Simulation summary

MnPd9Ti2 (P4/mmm); DFT-r2SCAN; near-Fermi-level density of states (DOS, window half-width ≈ 0.4 eV): 0.521 states/eV per atom; spin polarisation of the electronic states near the Fermi level: 5.53 %; maximum local spin moment: 4.141 μ_B
AlCo2GaMn2Ti2 (P-4m2); r2SCAN+rVV10 (remark: doubtful); near-Fermi-level density of states (DOS, window half-width ≈ 0.4 eV): 0.796 states/eV per atom; spin polarisation of the electronic states near the Fermi level: -34.32 %; maximum local spin moment: 3.551 μ_B
Ir2AuZn3 (P4/mmm), Al substituting for Zn (next to 4 Au, 4 Ir and 6 Zn), 1 in 12; optB88-vdW (remark: doubtful); near-Fermi-level density of states (DOS, window half-width ≈ 0.4 eV): 0.277 states/eV per atom
As4NiPdSr2 (Pm); MS-PBEl (remark: doubtful: the average over energy may be far from the value at the Fermi level itself, and can even change the other way); near-Fermi-level density of states (DOS, window half-width ≈ 0.4 eV): 0.379 states/eV per atom
LiN2U (I41/amd), O atom occupying a N lattice site, 1 of 16 replaced; DFT-r2SCAN; near-Fermi-level density of states (DOS, window half-width ≈ 0.4 eV): 0.312 states/eV per atom; spin polarisation of the electronic states near the Fermi level: 96.73 %; net spin magnetization integrated over the cell: 9 μ_B; maximum local spin moment: 1.296 μ_B
Pt3Rh (P4/mmm), Cu atom occupying a Pt lattice site (site 1 of 2), biaxial ε∥ = +2.4% on (001), doping level 1/24; DFT-HSE06; near-Fermi-level density of states (DOS, window half-width ≈ 0.4 eV): 1.087 states/eV per atom
γ-Ti3O5 (C2/c); HSE12 (remark: doubtful: the average over energy may be far from the value at the Fermi level itself, and can even change the other way); near-Fermi-level density of states (DOS, window half-width ≈ 0.4 eV): 0.183 states/eV per atom
Sn3Ge4Si5 (Cm), Sb substituting for Sn (next to 2 Ge, 1 Si and 1 Sn), 1 in 6; DFT (LDA); near-Fermi-level density of states (DOS, window half-width ≈ 0.4 eV): 0.211 states/eV per atom
GePd5RuSi2 (Amm2), neutral Pd vacancy (site 1 of 3), periodic cell with 36 atoms; DFT-HSE06; near-Fermi-level density of states (DOS, window half-width ≈ 0.4 eV): 0.336 states/eV per atom
AsBa2GePd6 (R-3m), neutral B at an interstitial site, periodic cell with 30 atoms; vdW-DF2; near-Fermi-level density of states (DOS, window half-width ≈ 0.4 eV): 0.372 states/eV per atom
MgS4ScTi (Imma), F atom occupying a S lattice site (next to 1 Mg, 1 Sc and 2 Ti), 12.5% F-doped; DFT (LDA); near-Fermi-level density of states (DOS, window half-width ≈ 0.4 eV): 0.530 states/eV per atom; spin polarisation of the electronic states near the Fermi level: 31.97 %; net spin magnetization integrated over the cell: 2.412 μ_B; maximum local spin moment: 1.139 μ_B
L12 AuCu3 (Pm-3m); BEEF-vdW; near-Fermi-level density of states (DOS, window half-width ≈ 0.4 eV): 0.294 states/eV per atom
β-ZrSi (Cmcm), Hf substituting for Zr, 1 in 12; N12; near-Fermi-level density of states (DOS, window half-width ≈ 0.4 eV): 0.339 states/eV per atom
Co2Fe6Pt (Immm); DFT-PBEsol; near-Fermi-level density of states (DOS, window half-width ≈ 0.4 eV): 0.780 states/eV per atom; spin polarisation of the electronic states near the Fermi level: -45.83 %; maximum local spin moment: 2.733 μ_B
MgNiPt2 (P4/mmm), neutral Mg vacancy, periodic cell with 32 atoms; r2SCAN+rVV10; near-Fermi-level density of states (DOS, window half-width ≈ 0.4 eV): 0.675 states/eV per atom; spin polarisation of the electronic states near the Fermi level: -37.57 %; maximum local spin moment: 0.933 μ_B
AlCu2Ni (Cm), neutral Cu vacancy (next to 3 Al and 9 Cu), periodic cell with 36 atoms; r2SCAN+rVV10; near-Fermi-level density of states (DOS, window half-width ≈ 0.4 eV): 0.501 states/eV per atom